HSE06 predicts that Ti3NbN (Pm-3m) (on the lattice of Hf3NbN) has a near-Fermi-level density of states (DOS, window half-width ≈ 0.2 eV) of 0.429 states/eV per atom.